At the RPBE level, N at the Σ5 (001) twist grain boundary in fcc Cu (1.56 solute atoms per nm²) (remark: the same calculation in r2SCAN missed its lab check) shows a segregation energy at the most favorable segregation site, referenced to the lowest-energy bulk Cu site (negative means segregation is favorable) of -0.47 eV.